Compound & Space group & System & Method & Result \\
\hline
CdZn4O5 & Immm & +4.5% uniaxial strain along [010] & r2SCAN & largest Cd–ligand distance in the first coordination shell 2.317 Å; mean ε$_{trans}$ -1.391 % \\
Mg$_{4}$ZnCdO$_{6}$ & C2, monoclinic & uniaxially strained by +2% along [010] & HSE06 & largest Cd–ligand distance in the first coordination shell 2.281 Å; mean ε$_{trans}$ -0.478 % \\
AgCdGaTe$_{2}$Se & Cc, monoclinic & (100)-plane biaxial strain: -3% & HSE06 & largest Cd–ligand distance in the first coordination shell 2.837 Å; lattice strain Δd/d$_{0}$ of the (100) planes 2.553 % \\